First-principles data

According to PBE, Ti3Co2NiGe3 (Amm2) has a ρ<sub>calc</sub> of 7.156 g/cm3, a mean NN distance of 2.470 Å, an a-axis length of 3.739 Å, a b of 10.70 Å, a unit cell dimension c of 6.241 Å and an average distance between Ge and its 9 nearest neighbours of 2.531 Å.
At the LDA level, Al4SbAs3 (P-43m) shows a bulk modulus B<sub>0</sub> of 69 GPa.
According to PBE, the (110) InSb-I surface (4.7 Å slab) has a mean NN distance of 2.827 Å, a slab thickness between the outermost nuclei of 2.990 Å and a minimum atomic pair distance r<sub>min</sub> of 2.827 Å.
According to PBEsol, the (110) CsKS surface (F-43m) (13.7 Å slab) has a mean NN distance of 3.243 Å, a slab thickness between the outermost nuclei of 11.54 Å and a minimum atomic pair distance r<sub>min</sub> of 3.097 Å.
According to PBE+D3, the (001) ordered Ge<sub>0.5</sub>Si<sub>0.5</sub>O<sub>2</sub> surface (P2<sub>1</sub>) (21.4 Å slab) has an ionization potential (IP) of 8.18 eV.
At the PBEsol level, a neutral Zr vacancy in ZrNi4Zn (F-43m) (24-atom cell) shows a mean radial displacement of the defect's first coordination shell (positive outward) of -0.065 Å and a maximum host-atom displacement of 0.330 Å.
At the PBEsol level, Cd2Zn3Te5 (I-4m2) shows a VRH shear modulus G of 19.05 GPa, an E<sub>VRH</sub> of 50.29 GPa, a C<sub>11</sub> of 76.15 GPa and a C<sub>12</sub> of 24.15 GPa.
At the MACE-MPA-0 (machine-learned potential) level, LuScGa<sub>2</sub>O<sub>6</sub> (P-3m1) shows a bulk modulus B<sub>0</sub> of 168 GPa.
At the PBEsol level, the (001) B-Ta<sub>2</sub>O<sub>5</sub> surface (C2/c) (8.0 Å slab) shows a surface energy of 1.63 J m⁻².
At the PBE level, ordered K<sub>0.5</sub>Na<sub>0.5</sub>AuS (Amm2) shows a VRH shear modulus G of 4.52 GPa, an E<sub>VRH</sub> of 11.89 GPa, a Hill-averaged Poisson ratio of 0.316, a speed of sound (longitudinal, polycrystalline) of 1.803 km s⁻¹, a polycrystalline transverse sound velocity of 0.935 km s⁻¹ and a θ<sub>D</sub> from elastic constants of 102.8 K.
According to PBEsol, the (11-20) ScAlO<sub>3</sub> surface (R3c) (10.1 Å slab) has a conduction band minimum below the vacuum level of 2.79 eV.
According to rev-vdW-DF2, a nanosheet of HfSTe (P3m1) (2-layer-thick film) (remark: doubtful) has a WF of 4.23 eV.
According to GLLB-SC, a nanosheet of BN (Fmm2) (2-layer-thick film) has a calculated band gap of 6.99 eV. Experimentally, BN (hexagonal, P63/mmc) has a band gap of 5.9 eV (monolayer, 298 K, approximate value).
At the RPBE level, the (001) ordered Zr<sub>0.5</sub>Hf<sub>0.5</sub>O<sub>2</sub> surface (P2/c) (5.3 Å slab) shows a conduction band minimum below the vacuum level of 1.63 eV.
According to RPBE, TaNbWC<sub>3</sub> (Imm2) has a calculated band gap of 0.00 eV.
At the PW91 level, the (001) NiAl surface (Pmmn) (20.4 Å slab) shows a mean density of states in a window of roughly ±0.2 eV centred on E<sub>F</sub> of 0.578 states/eV per atom.